Computed values

| compound | symmetry | functional | remark | mixing energy relative to Ge3Si2C3 and Ge3Sn2C3 in the Fmm2 structure [meV/atom] |
|---|---|---|---|---|
| C6Ge6Si3Sn | Pm, #6 | HSE06 hybrid DFT | doubtful: it includes the strain energy of another functional's geometry | 11.21 |